DFT results

NH2NH adsorbed on Rh(111) precovered with 1.9 (EtCp) per nm², 1.57 nm² cell by RPBE//rev-vdW-DF2 (remark: the same calculation in rev-vdW-DF2 missed its lab check on clean surfaces) → ΔE$_{form}$ (ref. NH$_3$(g) and H$_2$(g)) 1.62 eV
CHC(CF$_3$)O/Ir(100) by RPBE//rev-vdW-DF2 (remark: the same calculation in rev-vdW-DF2 missed its lab check) → formation energy relative to CH$_4$(g), H$_2$O(g), HF(g) and H$_2$(g) 5.95 eV
CHOH adsorbed on (321)-oriented molybdenum after prior adsorption of 2.4 C₅H₅ groups per nm², slab cell with a surface area of 1.67 nm² by rev-vdW-DF2 (remark: this method missed its lab check on clean surfaces; the layer has a lower arrangement that the search missed) → E$_f$ [CH$_4$(g)/H$_2$O(g)/H$_2$(g) reference] 0.93 eV